r²SCAN+rVV10 gives the etch step (*Ge)2GeI2 + HI(g) → (*Ge)GeI3 + *GeH (HI breaking the Ge-Ge back bond; once the site has reacted with 1 HI) on Ge(111) with every top Ge atom bearing a single H (periodic surface cell, 1.25 nm² in area) an equilibrium length of the newly formed Ge-I bond in the optimized product structure of 2.59 angstrom and an equilibrium length of the newly formed Ge-H bond in the optimized product structure of 1.53 angstrom.